First-principles data

## TaVO<sub>5</sub> [P2/m]
DFT (PBEsol) results
orientationally averaged effective hole mass (harmonic average): 2.011 m_e

## Mg6ZnS7 [R-3m]
DFT (PBEsol) results
remark: doubtful
orientationally averaged effective hole mass (harmonic average): 0.893 m_e

## ZnPtF6 [R-3], +1% uniaxial strain along [11-20]
DFT (PBEsol) results
remark: doubtful
orientationally averaged effective hole mass (harmonic average): 3.167 m_e

## InGa<sub>2</sub>AlS<sub>6</sub> [R3]
revPBE+D3(BJ) results
orientationally averaged effective hole mass (harmonic average): 0.637 m_e

## ZnSnO<sub>2</sub> [P4mm]
vdW-DF-cx results
orientationally averaged effective hole mass (harmonic average): 1.190 m_e
second-order elastic constant C<sub>11</sub>: 84.14 GPa
second-order elastic constant C<sub>12</sub>: 79.41 GPa
second-order elastic constant C<sub>13</sub>: 2.66 GPa
second-order elastic constant C<sub>33</sub>: 7.70 GPa

## ordered WS<sub>0.25</sub>Se<sub>1.75</sub> [Pm]
PBE+D3(BJ) results
orientationally averaged effective hole mass (harmonic average): 0.815 m_e

## ordered Sn<sub>1.5</sub>Ge<sub>1.5</sub>N<sub>4</sub> [C2], -0.5% uniaxial strain parallel to [100]
DFT (PBE) results
orientationally averaged effective hole mass (harmonic average): 1.562 m_e

## SrBi2O4, sheet, +1.5% biaxial strain in its plane
DFT (PBE) results
orientationally averaged effective hole mass (harmonic average): 2.977 m_e
total energy per atom referenced to zero strain: 1.569 meV/atom
average in-plane stress (tensile positive): 1.065 N/m

## MgZn<sub>5</sub>O<sub>6</sub> [Cm], +1.6% (001) biaxial strain
DFT-LDA results
orientationally averaged effective hole mass (harmonic average): 0.535 m_e
total energy per atom referenced to zero strain: 3.206 meV/atom
mean in-plane stress (negative in compression): 2.759 GPa

## HgZn<sub>2</sub>S<sub>3</sub> [P3m1], -1% (0001) biaxial strain
DFT-LDA results
orientationally averaged effective hole mass (harmonic average): 0.285 m_e

## MgCdZn<sub>4</sub>O<sub>6</sub> [P2/m], +0.8% (001) biaxial strain
DFT (PBEsol) results
remark: doubtful
orientationally averaged effective hole mass (harmonic average): 0.716 m_e

## tetragonal CsBiNb2O7 (cesium bismuth niobium oxide) [P4/mmm, tetragonal]
DFT (PBE) results
orientationally averaged effective hole mass (harmonic average): 1.131 m_e

## In<sub>2</sub>GaAlO<sub>6</sub> [P-6m2], +1.6% axial strain along [0001] at fixed cross-section
PBEsol+D3(BJ) results
remark: doubtful
orientationally averaged effective hole mass (harmonic average): 1.924 m_e

## Ba<sub>2</sub>ScNbO<sub>6</sub> [P4/mmm]
r2SCAN meta-GGA results
remark: doubtful
orientationally averaged effective hole mass (harmonic average): 1.651 m_e

## MgSn3Zn2O6 [P3m1]
r2SCAN meta-GGA results
orientationally averaged effective hole mass (harmonic average): 1.105 m_e

## YAlO3 [Imma]
DFT (PBEsol) results
orientationally averaged effective hole mass (harmonic average): 0.996 m_e